{"compound": "Cr-Ir compound CrIr3", "space_group": "Pm-3m", "system": "ε_[111] = +0.75%, uniaxial", "method": "TPSS", "mean atomic volume [Å3/atom]": 13.8}
{"compound": "GeSn2Zn3O6", "space_group": "P4mm", "system": "pressure: 3 GPa", "method": "r²SCAN+rVV10", "mean atomic volume [Å3/atom]": 13.6}
{"compound": "delafossite PdCoO2", "system": "ε_[0001] = -1%, uniaxial", "method": "PBEsol", "mean atomic volume [Å3/atom]": 10.0}
{"compound": "Pb2Mg2SSe3", "space_group": "P4mm", "method": "PET-OMat-S (machine-learned potential)", "mean atomic volume [Å3/atom]": 25.2}